Computed values

Compound  Space group  Theory  Result
hexagonal ordered Hf$_{0.5}$Zr$_{0.5}$N  P-6m2  SevenNet-l3i5 (machine-learned potential)  isotropic shear modulus μ (Hill approximation) 134.1 GPa; VRH Young's modulus 344.9 GPa; elastic tensor component C$_{11}$ 449.1 GPa; elastic tensor component C$_{12}$ 177.2 GPa; elastic tensor component C$_{13}$ 162.8 GPa; elastic tensor component C$_{33}$ 513.4 GPa
monoclinic ordered Ta$_{0.5}$Nb$_{0.5}$Al$_{3}$  C2/m  SevenNet-0 (machine-learned potential)  isotropic shear modulus μ (Hill approximation) 26.92 GPa; VRH Young's modulus 75.45 GPa; ν (Hill average) 0.402